At the GGA-PBEsol level, trigonal Cr2MnSb3 (space group No. 164) (biaxially strained by +0.5% in the (0001) plane) shows a strain along the (0001) plane normal of -0.349 %.
At the GGA-PBE level, rhombohedral Fe2In3S8Sc (space group No. 166) (biaxially strained by +1.5% in the (0001) plane) shows a strain along the (0001) plane normal of -1.261 %.
At the GGA-PBEsol level, rhombohedral ordered Sc0.5In0.5N (space group No. 166) (biaxially strained by +1.5% in the (0001) plane) shows a strain along the (0001) plane normal of -0.851 %.
According to GGA-PBEsol, GaAl6N7 (space group R3m) (-0.5% biaxial strain in the (0001) plane) has a strain along the (0001) plane normal of 0.192 %.
According to GGA-PBE, CdZnSeTe (space group R3m) (-0.8% biaxial strain in the (0001) plane) has a strain along the (0001) plane normal of 0.548 %.
At the PBE+D3(BJ) level, Janus SnSSe (space group P3m1) (+1.6% biaxial strain in the (0001) plane) shows a strain along the (0001) plane normal of -1.727 %.
At the GGA-PBE level, rhombohedral AlBi2FeO6 (space group No. 148) (biaxially strained by -2% in the (0001) plane) shows a strain along the (0001) plane normal of 1.012 %.
According to rev-vdW-DF2, hexagonal Br2NbP2W (space group No. 187) (biaxially strained by -0.8% in the (0001) plane) has a strain along the (0001) plane normal of 0.533 %.
At the GGA-PBE level, NbWCN (space group P3m1) (+2.25% biaxial strain in the (0001) plane) shows a strain along the (0001) plane normal of -0.766 %.
According to PBE+D3(BJ), trigonal Al2MgO6Sn (space group No. 164) (biaxially strained by -3% in the (0001) plane) has a strain along the (0001) plane normal of 3.678 %.
At the PBE+D3(BJ) level, trigonal HgO (space group No. 154) (biaxially strained by -1.5% in the (0001) plane) shows a strain along the (0001) plane normal of 1.156 %.
According to GGA-PBEsol, ZnSiN2 (space group P3m1) (+1.2% biaxial strain in the (0001) plane) has a strain along the (0001) plane normal of -0.539 %.
According to GGA-PBEsol, rhombohedral ordered Ga0.75Al0.25As0.25Sb0.75 (space group No. 160) (biaxially strained by +1.5% in the (0001) plane) has a strain along the (0001) plane normal of -0.744 %.
At the GGA-PBE level, trigonal BaSi2 (space group No. 164) (biaxially strained by -3% in the (0001) plane) shows a strain along the (0001) plane normal of 2.253 %.
According to GGA-PBE, trigonal ordered Hf0.5Zr0.5Mo2N3 (space group No. 156) (biaxially strained by +0.8% in the (0001) plane) has a strain along the (0001) plane normal of -0.429 %.
At the r2SCAN meta-GGA level, 15R-SiC (space group R3m) (+1% biaxial strain in the (0001) plane) shows a strain along the (0001) plane normal of -0.174 %.